YHf4N5 (yttrium hafnium nitride) (I4/m), (001) surface plane | r²SCAN | adsorption energy of O by r2SCAN -1.803 eV
Zr3SnC (zirconium tin carbide) (Pnma), NM calculation | r2SCAN+rVV10 | volume 19 Å³/atom
MgHgSeS (R3m), Cd(i) defect | r2SCAN+rVV10 (remark: with one Hg atom pushed out of its site) | volume that one added Cd atom takes up 23.5 Å³
TbBiV2O8 (terbium bismuth vanadium oxide) (I-4m2) | HSE | volume 14 Å³/atom
uzonite (As4S5), start: r²SCAN | GW (G₀W₀@r2SCAN) | calculated band gap 3.0 eV
popovite (Cu5O2(AsO4)2) | r2SCAN+U+rVV10 | energy of formation -1.1 eV/atom
MgO (Fm-3m), interstitial F | r2SCAN, against HSE06's band edges | defect's donor level, below the conduction-band bottom 3.59 eV | defect's acceptor level, above the valence-band top 2.95 eV | defect's deepest level, from the nearer band edge 2.95 eV
TmCl2F (Immm) | r2SCAN+rVV10 | shear modulus 20 GPa | Young's modulus 49 GPa
NaTlO2 (sodium thallium oxide) (R-3m) | r²SCAN | holes' distance to the next band at their edge 0.00 eV
MgSnF4 (magnesium tin fluoride) (C2) | HSE06+D3 | calculated band gap 4.5 eV
Ti8CN2 (C2/m) | r²SCAN | volume 14 Å³/atom
BaMg2P2 (barium magnesium phosphide) (P-3m1) | HSE | calculated least direct gap 2.49 eV | calculated band gap with spin-orbit coupling 1.76 eV